| Crystal | Functional | Remark | lg(k$_{fwd}$/s⁻¹) at 200 °C | lg(k$_{fwd}$/s⁻¹) at 300 °C | lg(k$_{fwd}$/s⁻¹) at 400 °C | Common logarithm of the rate constant of the back reaction in s⁻¹ per site, at 300 °C and unit coverages |
|---|---|---|---|---|---|---|
| formation of Mo(NH)(PF$_3$)$_2$* and H* from Mo(NH$_2$)(PF$_3$)$_2$* on the Mo/N-terminated β-Mo$_2$N(001) slab | harmonic transition-state theory on rev-vdW-DF2 | this method missed its lab check on barriers | 2.3 | 4.4 | 5.8 | 2.5 |